First-principles data

wurtzite-structure GaN with 8.33% of its cation sites occupied by B, fully relaxed Ga44B4N48 supercell, one special quasi-random structure by DFT (LDA) (remark: the same calculation in r2SCAN+rVV10 missed its lab check) -> ε_xx^∞ (x ⊥ c) 5.63, high-frequency dielectric constant parallel to the c axis 5.81
amorphous InGaZnO_x (In/Ga/Zn molar ratio 1/3/2), O atom (neighbours Ga at 1.83 Å (which has 3 O), Ga at 1.83 Å (4 O), In at 2.19 Å (5 O); 3.41 Å from the defect) at an O vacancy holding one H (charge 0; as H on metal; the missing O was bonded to 1 In and 2 Ga; nearest metals Ga at 1.6 Å, Ga at 1.9 Å, In at 2.5 Å, Zn at 3.3 Å and In at 3.5 Å) by LAK on r2SCAN geometries (remark: not checked against measurements; a learned potential made the glass; it may ionize in a larger cell; this form is never the stable one in HSE06) -> ¹⁷O Fermi contact term -48.7 MHz, ¹⁷O HFC tensor principal value of least magnitude -38.2 MHz, ¹⁷O HFC tensor principal value of intermediate magnitude -38.5 MHz, ¹⁷O HFC tensor principal value of greatest magnitude -69.4 MHz
gas-phase fragmentation of precursor ion Zn(SiCl3)Cl⁺ to product ion ZnCl⁺ and neutral SiCl3 by ωB97M-V//ωB97X-D3(BJ) (remark: not checked against measurements) -> dissociation energy at 0 K 2.04 eV
LaOs2B2 (Fddd, no. 70), crystal structure from r²SCAN, cell edges a, b, c in order of increasing length by HSE06 + Boltzmann transport with a constant mean free path (remark: the same calculation in r2SCAN missed its lab check; the mean Hall coefficient's sign depends on the scattering that is assumed; so anisotropic that a polycrystal's value can lie far from the mean) -> weak-field ordinary Hall coefficient at 295 K with the magnetic field along the a axis 0.898 ×10⁻¹⁰ m³/C, ordinary R_H at 295 K (H ∥ b, low-field limit, negative if electron-like) 1.72 ×10⁻¹⁰ m³/C, low-field ordinary R_H (295 K, H ∥ c) 1.57 ×10⁻¹⁰ m³/C, orientation-averaged normal Hall coefficient at 295 K (low field, negative for n-type conduction) 1.40 ×10⁻¹⁰ m³/C
sphalerite-type Al0.75Sc0.25N with Ge occupying 6.25% of the cation sublattice and compensating vacancies occupying 2.08% of it, fully relaxed Al32Sc12Ge3N48 supercell, one special quasi-random structure by HSE06 on r2SCAN+rVV10 geometries (remark: not checked against measurements) -> ΔE_VBM with respect to the wurtzite phase (aligned at anion sites) 0.16 eV, conduction-band offset relative to the wurtzite phase, aligned at the anions -0.73 eV
an isolated pair of neutral Mn and Te atoms, lowest electronic state found by scalar-relativistic r2SCAN -> E_HOMO at R = 2.2 Å -5.12 eV
gas-phase dissociative electron attachment e⁻ + MgCpBr → MgCp⁻ + Br by B2GP-PLYP-D3(BJ)//ωB97X-D3(BJ) (remark: not checked against measurements) -> 0 K thermochemical threshold energy 3.32 eV
PO on Ni-terminated δ-Ni2Si(100), axes b < a < c by rev-vdW-DF2 -> shortest adsorbate-to-substrate O–Si bond distance 1.77 Å, shortest adsorbate-to-substrate O–Ni bond distance 2.07 Å, shortest adsorbate-to-substrate P–Ni bond distance 2.18 Å, shortest adsorbate-to-substrate P–Si bond distance 2.62 Å, d(O–P) in the adsorbate 1.78 Å